1. MoGa2 in Fddd, (111) surface: r2SCAN+rVV10 work function Φ 4.8 eV
2. M'-type yttrium tantalate: DFT (r2SCAN) bulk modulus 157 GPa
3. rubidium periodate in I4_1/a: hybrid DFT (HSE06) calculated band gap E_g 4.6 eV
4. RbK2Au3P2 in R-3m: r2SCAN+rVV10 average volume per atom 26 Å³/atom